First-principles data

HSE06 gives Zn3GaAlN4 [Cc] a calculated widest gap near the Fermi level of 1.988 eV and a calculated gap between filled and empty levels of 1.988 eV.